Calculated properties

formula; symmetry; case; functional; result
Pb2TiRuO6; I4/m; +0.8% uniaxial strain along [001]; PBEsol; "density of states within about 0.2 eV of the Fermi level 0.311 states/eV per atom; spin polarisation near the Fermi level -54.52 %; largest spin moment on one atom 1.314 μB; energy relative to the unstrained cell 0.419 meV/atom; uniaxial stress, positive in tension 1.685 GPa"
intermetallic Li3Ag; Fm-3m, no. 225; -; PBE; "density of states within about 0.2 eV of the Fermi level 0.393 states/eV per atom; mean Fermi velocity 7.296 10⁵ m/s"
hexagonal B2Ti; -; under +3.38% shear between [0001] and [1-100]; AM05; density of states within about 0.2 eV of the Fermi level 0.129 states/eV per atom
PtSeTeZn; P4/mmm, no. 123; uniaxially strained by -2.4% along [110]; r²SCAN; "density of states within about 0.2 eV of the Fermi level 0.278 states/eV per atom; mean Fermi velocity 11.14 10⁵ m/s; uniaxial stress, positive in tension -5.226 GPa"
intermetallic RuCoNi2Al4; R-3m, no. 166; -0.8% (0001) biaxial strain; LDA; "density of states within about 0.2 eV of the Fermi level 0.665 states/eV per atom; largest spin moment on one atom 0.000 μB"
ZrMoN2; P-3m1; +3% biaxial strain in the (11-20) plane, other dimensions held; r2SCAN+rVV10; density of states within about 0.2 eV of the Fermi level 0.312 states/eV per atom
Cr3B4; Immm; +2% biaxial strain in the (001) plane; PBE; "density of states within about 0.2 eV of the Fermi level 0.743 states/eV per atom; energy relative to the unstrained cell 11.94 meV/atom; mean in-plane stress, positive in tension 11.54 GPa"
intermetallic NiAl2; I4/mmm, no. 139; -; r²SCAN; "density of states within about 0.2 eV of the Fermi level 0.265 states/eV per atom; mean Fermi velocity 7.750 10⁵ m/s"
Hg2TeS; R-3m; -; PBEsol; "density of states within about 0.2 eV of the Fermi level 0.513 states/eV per atom; mean Fermi velocity 5.947 10⁵ m/s"
ordered W0.5Mo0.5N; P-3m1, no. 164; uniaxially strained by -0.5% along [0001]; PBEsol; "density of states within about 0.2 eV of the Fermi level 0.431 states/eV per atom; mean Fermi velocity 7.434 10⁵ m/s; energy relative to the unstrained cell 0.597 meV/atom; uniaxial stress, positive in tension -3.378 GPa"
CN3Ti4; C2/m, no. 12; -; PBE; density of states within about 0.2 eV of the Fermi level 0.363 states/eV per atom
Al; -; +2% (001) biaxial strain; PBE; "density of states within about 0.2 eV of the Fermi level 0.394 states/eV per atom; mean Fermi velocity 15.19 10⁵ m/s; mean in-plane stress, positive in tension 2.847 GPa"
intermetallic NiCu5; P4/mmm, no. 123; -; PBEsol; density of states within about 0.2 eV of the Fermi level 0.464 states/eV per atom
fluorite-type PtSn2; Fm-3m, no. 225; -; PBE; "density of states within about 0.2 eV of the Fermi level 0.354 states/eV per atom; mean Fermi velocity 9.098 10⁵ m/s; shear modulus (Hill average) 24.41 GPa; Young's modulus (Hill average) 67.27 GPa; elastic constant C11 132.2 GPa; elastic constant C12 71.54 GPa"
intermetallic Co2Pt3PdNi2; Pmm2, no. 25; -3% (100) biaxial strain; PBE; "density of states within about 0.2 eV of the Fermi level 1.451 states/eV per atom; spin polarisation near the Fermi level -66.63 %; largest spin moment on one atom 1.915 μB; energy relative to the unstrained cell 21.48 meV/atom; mean in-plane stress, positive in tension -9.003 GPa"
Mn3FeSi4; R3; +1.5% shear strain between [0001] and [11-20]; LDA; "density of states within about 0.2 eV of the Fermi level 1.016 states/eV per atom; energy relative to the unstrained cell 1.062 meV/atom; shear stress 2.094 GPa"